Compound	Symmetry	Method	Remark	E_f [eV per atom]
Ag6GeSO8	I4_1/amd	PBEsol	-	-0.75
Ag2Zn8Ga	C2/m	r2SCAN	-	0.03
Ti3WIr2	P4/mmm	PBEsol	-	-0.63
barium copper gold phosphide (Ba2CuAu3P8)	C2	MACE-MPA-0 (machine-learned potential)	-	-0.42
intermetallic Mn4AlZn3	I4/mmm	r2SCAN	-	-0.14
intermetallic Ag8In3	C2/m	r2SCAN	-	-0.05
Ti2NbC2N	I4mm	HSE06	doubtful: it includes the strain energy of another functional's geometry	-1.18
CeRu2CP	Cmcm	PET-OMat-S (machine-learned potential)	-	-0.67
RbHgF2Br	P2_1/m	LDA	doubtful: it includes the strain energy of another functional's geometry	-1.96
intermetallic Hf5TiCo4Li6	Amm2	PBEsol	-	-0.04
TiBi2	Fddd	rev-vdW-DF2	doubtful: it includes the strain energy of another functional's geometry	-0.09
potassium lithium copper bromide (KLiCu2Br4)	I222	r2SCAN	-	-1.18